Computed values

[r2SCAN] Pd3Si4 [R-3m], +2.4% (0001) biaxial strain, out-of-plane dimension fixed: mean nearest-neighbour distance = 2.507 Å, smallest first-neighbour distance of silicon = 2.453 Å, longest Si bond length in the first coordination shell = 2.654 Å
[PBEsol] NpAlGa [P6/mmm], P6/mmm order with 20% unlike pairs: DOS near EF (about ±0.4 eV) = 1.593 states/eV per atom, electron spin polarization in an energy window around EF = 38.53 %, maximum atom-resolved spin moment = 3.295 μB
[PET-OMat-S (machine-learned potential)] Lu5IrIn4 [P4/mmm]: second-order elastic constant C44 = 47.78 GPa, Poisson's ratio νH in the Hill approximation = 0.302, vL (polycrystal) = 3.180 km s⁻¹, isotropic aggregate VS = 1.693 km s⁻¹, Debye temperature derived from elastic moduli = 195.6 K
[OFR2] Hf6CoSe2 [P-62m], +0.8% uniaxial strain along [1-100]: DOS near EF (about ±0.2 eV) = 0.520 states/eV per atom